{"compound": "VCdBr4", "space_group": "C2/m, No. 12", "method": "rVV10", "cell volume per atom [Å³ per atom]": 27.6}
{"compound": "ordered Cs1.5Rb0.5S", "space_group": "P-4m2, No. 115", "method": "PET-OMat-S (machine-learned potential)", "E_form [eV/atom]": -1.02}
{"compound": "defect chalcopyrite CdAl2Te4", "space_group": "I-4, No. 82", "method": "PBEsol", "remark": "without LO-TO splitting", "highest optical phonon frequency at Γ [1/cm]": 326}
{"compound": "Al2PSb", "space_group": "Pmc21", "system": "at 4 GPa", "method": "r2SCAN", "cell parameter a [Å]": 4.028, "b [Å]": 6.994, "lattice parameter c [Å]": 6.646, "mass density [g/cm³]": 3.666, "average nearest-neighbour interatomic distance [Å]": 2.412, "minimum first-shell distance around Al [Å]": 2.342}
{"compound": "LiAl2S3I", "space_group": "Cm, No. 8", "method": "PBEsol", "minimum optical phonon frequency ω_min at the Γ point (imaginary modes negative) [1/cm]": 36.34, "average ε∞": 4.590, "orientationally averaged refractive index in the long-wavelength limit": 2.142}
{"compound": "GaBAsSb", "space_group": "Cc", "method": "PET-OMAD-S (machine-learned potential)", "bulk modulus B [GPa]": 81}
{"compound": "Ti3N2", "space_group": "R3m, No. 160", "method": "PBEsol", "remark": "without LO-TO splitting", "highest optical phonon frequency at Γ [1/cm]": 591}
{"compound": "RuIn3", "space_group": "P42/mnm, No. 136", "method": "PET-OMat-S (machine-learned potential)", "minimum optical phonon frequency ω_min at the Γ point (imaginary modes negative) [1/cm]": 48.13}
{"compound": "SnO2", "space_group": "P42/nmc, No. 137", "method": "HSE06", "calculated bandgap [eV]": 2.63, "expt.": "SnO2 (P42/mnm): band gap 3.5 eV (n-type electrode)"}
{"compound": "AgScSe2", "space_group": "I-42d, No. 122", "method": "PBEsol", "electron band mass [m_e]": 0.95}
{"compound": "Ba2BiNbO6", "space_group": "C2/m, No. 12", "method": "MACE-MPA-0 (machine-learned potential)", "Hill-averaged shear modulus GH [GPa]": 29.47, "VRH Young's modulus [GPa]": 82.01, "isotropic Poisson ratio (VRH)": 0.391, "aggregate compressional wave velocity VP [km/s]": 4.926, "transverse elastic wave velocity in the polycrystal [km/s]": 2.082, "Debye characteristic temperature from elastic data [K]": 275.7}
{"compound": "La2CdCuSi2", "space_group": "P-6m2", "method": "r2SCAN", "mass density [g/cm³]": 6.036, "average nearest-neighbour interatomic distance [Å]": 2.742, "cell parameter a [Å]": 4.343, "lattice parameter c [Å]": 8.589, "mean bond length between the Cd site and its 3 nearest neighbours [Å]": 2.507}
{"compound": "PtNi5", "space_group": "P-6m2", "method": "LDA", "E_form [eV/atom]": 0.09}
{"compound": "HfNbC2", "space_group": "Pmmn, No. 59", "method": "PET-OMAD-S (machine-learned potential)", "Hill-averaged shear modulus GH [GPa]": 157.7, "VRH Young's modulus [GPa]": 391.7, "isotropic Poisson ratio (VRH)": 0.242, "aggregate compressional wave velocity VP [km/s]": 6.614, "transverse elastic wave velocity in the polycrystal [km/s]": 3.857, "Debye characteristic temperature from elastic data [K]": 563.1}
{"compound": "Ga4AlN3As2", "space_group": "Imm2, No. 44", "method": "r2SCAN", "mass density [g/cm³]": 5.558, "average nearest-neighbour interatomic distance [Å]": 2.035, "cell parameter a [Å]": 3.467, "b [Å]": 17.98, "lattice parameter c [Å]": 4.770, "mean bond length between the N site and its 4 nearest neighbours [Å]": 1.998}
{"compound": "BeZnHgTe3", "space_group": "Cc, No. 9", "method": "SevenNet-l3i5 (machine-learned potential)", "E_form [eV/atom]": -0.33}